Computed values

r²SCAN run on Ti4Al3 (P6/mmm), ε_[11-20] = -1%, uniaxial finished: mean lateral strain ε_lat = 0.175 %
PBEsol run on NiVO4 (P2/c), ε_[010] = -2.25%, uniaxial finished: magnetic moment per atom = 0.15 μB/atom
r²SCAN run on indium antimonide (C2/m) finished: theoretical bandgap energy = 0.00 eV [measured: InSb (sphalerite, F-43m): band gap = 0.17 eV (300 K, direct)]
MS-B86bl run on MgPb2SnTe4 (P2/m) finished: theoretical minimum direct band gap = 0.376 eV
r²SCAN run on La4BiS7 (P-4m2), 4 GPa finished: (V − V0)/V0 = -4.877 %
r²SCAN run on AgAu2Sb (Pmmm) finished: average DOS within approximately ±0.2 eV of the Fermi level = 0.330 states/eV per atom
PET-OMAD-S (machine-learned potential) run on Zr3MoC4 (I4/mmm) finished: lowest optical phonon frequency at Γ (imaginary shown as negative) = 157.2 cm⁻¹
TPSS run on Sn3Ge7Si2 (Cm) (remark: doubtful: it includes the strain energy of another functional's geometry) finished: heat of formation = 0.09 eV/atom
PBEsol run on Co3Cu2In (C2/m) finished: average DOS within approximately ±0.2 eV of the Fermi level = 1.372 states/eV per atom, near-EF spin polarization = -78.79 %, maximum spin magnetic moment on a single atom = 1.522 μ_B
HSE12s run on GdSbO4 (P2/c) finished: me* = 0.44 m₀
MS0 run on CoPtAg2Al4 (P4mm) finished: average DOS within approximately ±0.2 eV of the Fermi level = 0.252 states/eV per atom, near-EF spin polarization = -0.79 %, maximum spin magnetic moment on a single atom = 1.025 μ_B
PBEsol run on Eu2InBi5 (I4/mmm) (remark: not the ground state) finished: theoretical density = 10.43 g/cm3, nearest-neighbor distance averaged over all atoms = 3.447 Å, unit-cell parameter a = 6.938 Å, c = 9.686 Å, mean bond length between the Eu site and its 12 nearest neighbours = 3.454 Å